{"compound": "WMnCoGa", "space_group": "I4/mmm", "method": "PBEsol", "transverse speed of sound in a polycrystal [km/s]": 2.756, "elastic Debye temperature [K]": 398.6}
{"compound": "ScPt2In", "space_group": "Cmcm", "method": "PBEsol", "resistivity at 300 K [μΩ cm]": 20.7}
{"compound": "NaBiSn2O6", "space_group": "R3", "method": "HSE03+SOC", "elastic Debye temperature [K]": 437.2}
{"compound": "TiSnPtS6", "space_group": "R3", "system": "-2.4% biaxial strain in the (0001) plane", "method": "rVV10", "energy relative to the unstrained cell [meV/atom]": 10.39, "mean in-plane stress, positive in tension [GPa]": -3.306}
{"compound": "SrIrZn2", "space_group": "Cm", "method": "HSE06", "computed band gap [eV]": 0.00}
{"compound": "Hf3TaN", "space_group": "Pm-3m", "method": "PBEsol", "remark": "without LO-TO splitting", "highest zone-center phonon [cm-1]": 543}
{"compound": "Zr3TaN", "space_group": "Pm-3m", "system": "on the lattice of Ti3TaN", "method": "PBEsol", "computed band gap [eV]": 0.00}
{"compound": "In3Al4P4As3", "space_group": "R3m", "method": "r2SCAN", "formation energy [eV/atom]": -0.52}
{"compound": "Pb8Si7C", "space_group": "R3m", "system": "on the lattice of Sn8Si7C", "method": "HSE06", "computed band gap [eV]": 0.00}
{"compound": "Mo2SSe2Te", "space_group": "R3m", "system": "-1.2% biaxial strain in the (0001) plane", "method": "r2SCAN+D3(BJ)", "lowest optical phonon at the zone centre (negative if imaginary) [cm⁻¹]": 27.12}
{"compound": "TiV3C4", "space_group": "Pmm2", "method": "optB86b-vdW", "remark": "doubtful: it includes the strain energy of another functional's geometry", "formation energy [eV/atom]": -0.01}
{"compound": "NbMoSSe3", "space_group": "P3m1", "method": "HSE06+D3(BJ)", "formation energy [eV/atom]": -0.90}